## monoclinic NbW2S3Se3 (Cm, monoclinic)
r2SCAN+D3(BJ) results
density of states within about 0.4 eV of the Fermi level: 0.309 states/eV per atom

## cubic Sc6In2O (scandium indium oxide) (Fm-3m, cubic)
BEEF-vdW results
density of states within about 0.4 eV of the Fermi level: 1.066 states/eV per atom

## tetragonal intermetallic Zr2FeNi9 (P4/mmm, tetragonal), neutral zirconium-on-nickel antisite defect (site 4 of 4), 48-atom cell
PBEsol results
density of states within about 0.4 eV of the Fermi level: 0.519 states/eV per atom
spin polarisation near the Fermi level: -27.59 %
net spin moment of the cell: 16.61 μB
largest spin moment on one atom: 2.982 μB

## trigonal intermetallic PtNiAl3 (P3m1, trigonal), cobalt-for-platinum substitution, 1 in 6
r2SCAN results
density of states within about 0.4 eV of the Fermi level: 0.247 states/eV per atom